First-principles data

When Na2MgGeO4 (C2/m, monoclinic) is calculated with mBJ, the average electron effective mass is 0.51 mₑ.

We ran LDA on Al2AsSb (R3m) and found that its formation energy is -0.26 eV/atom.

We ran PBEsol on Cr (Im-3m, cubic) and found that its lattice parameter along the a axis is 2.813 Å, its mass per unit volume is 7.762 g/cm3, its mean nearest-neighbour (NN) spacing is 2.436 Å and its average distance d_avg from Cr to the 8 nearest atoms is 2.436 Å. In experiments on it, a = 2.884 Å (293 K) and the density is 7.2 g/cm³ (bcc, 293 K).

When GeSi2 (I41/amd, tetragonal) is calculated with PET-OMat-S (machine-learned potential), the elastic tensor component C44 is 67.55 GPa, the Voigt-Reuss-Hill Poisson ratio ν_VRH is 0.206, the Vickers hardness predicted by an empirical model is 8.409 GPa, the polycrystalline longitudinal sound velocity is 6.714 km s⁻¹, the isotropic aggregate VS is 4.086 km s⁻¹ and the Debye temperature from elastic constants is 484.2 K.

We ran r2SCAN on LaYLuAlO6 (R3, rhombohedral) (m/n superlattice, m = 2, n = 2) and found that its mean atomic volume is 13.3 Å³ per atom.

When a sheet of InGaS2 (two layers, parallel, S over Ga) is calculated with PBE+D3(BJ) (remark: doubtful), the electron affinity (EA) is 4.30 eV.

When HfTaNbC3 (P3m1) is calculated with r2SCAN, the DOS within ~0.4 eV of EF is 0.264 states/eV per atom.

When Ag5CuInSn (Pm, monoclinic) (m/n superlattice, m = 2, n = 2) is calculated with LDA, the DOS within ~0.4 eV of EF is 0.287 states/eV per atom.

We ran PET-MAD-S 1.6 (machine-learned potential) on InAlGaN3 (Pmm2) (1 + 1 superlattice) and found that its formation energy is -0.78 eV/atom.

We ran PBEsol+D3 on a nanosheet of BiSbSe2Te and found that its ionization potential (IP) is 5.61 eV.

When BaSrPt2AsP (P3m1, trigonal) (m/n superlattice, m = 1, n = 1) is calculated with PBEsol, the mass per unit volume is 8.491 g/cm3, the mean nearest-neighbour (NN) spacing is 2.713 Å, the lattice parameter along the a axis is 4.190 Å, the lattice parameter c is 9.273 Å, the average distance d_avg from As to the 3 nearest atoms is 2.420 Å and the average distance d_avg from P to the 3 nearest atoms is 2.419 Å.

We ran PBE on NbCr2RuCN (Pm, monoclinic) (m/n superlattice, m = 2, n = 2) (remark: doubtful: a missing or small moment may come from starting with too little spin, or none) and found that its DOS within ~0.4 eV of EF is 0.689 states/eV per atom.

We ran PET-OMat-S (machine-learned potential) on MgCuSn (F-43m, cubic) and found that its formation energy is -0.19 eV/atom.

When a nanosheet of VTe2 (bilayer, one layer rotated by 180°, Te directly above Te) is calculated with PW91, the work function Φ is 4.57 eV.

We ran revPBE on ordered Zr0.5Ti0.5Se2 (P-3m1, trigonal) (m/n superlattice, m = 1, n = 1) and found that its DOS within ~0.4 eV of EF is 0.262 states/eV per atom.

We ran PBEsol on rutile GeO2 (P42/mnm, tetragonal) and found that its mass per unit volume is 6.144 g/cm3, its mean nearest-neighbour (NN) spacing is 1.885 Å, its lattice parameter along the a axis is 4.426 Å, its lattice parameter c is 2.887 Å and its average distance d_avg from Ge to the 6 nearest atoms is 1.896 Å. As measured, it has a density of 6.28 g/cm³ (argutite, from X-ray cell) and a = 4.394, c = 2.852 Å (rutile).

When FeCoPt (I4mm, tetragonal) is calculated with PBEsol, the DOS within ~0.4 eV of EF is 1.146 states/eV per atom, the spin polarisation near the Fermi level is -45.22 % and the largest on-site spin moment is 2.723 Bohr magnetons.

When A15 V3Si (Pm-3n) is calculated with LDA (remark: doubtful), the DOS within ~0.4 eV of EF is 1.164 states/eV per atom.

We ran r2SCAN on A15 Mo3Al (Pm-3n, cubic) and found that its formation energy is -0.26 eV/atom.

We ran MACE-MPA-0 (machine-learned potential) on Sc2TaNbO8 (P2, monoclinic) (m/n superlattice, m = 1, n = 1) and found that its Debye temperature from elastic constants is 494.9 K.

When WMoCo3Ni3 (P3m1) (2 + 2 superlattice) is calculated with RPBE, the DOS within ~0.4 eV of EF is 1.024 states/eV per atom.

When ordered Zr0.5Ti0.5 (P-3m1, trigonal) (m/n superlattice, m = 4, n = 4) is calculated with revPBE, the mean atomic volume is 20.8 Å³ per atom.

When ZrCl4 (P2/c, monoclinic) is calculated with r²SCAN+D3(BJ) (remark: doubtful), the average electron effective mass is 3.14 mₑ.

When Zn4SSe2Te (I-42m, tetragonal) is calculated with MACE-MPA-0 (machine-learned potential), the mean atomic volume is 24.2 Å³ per atom.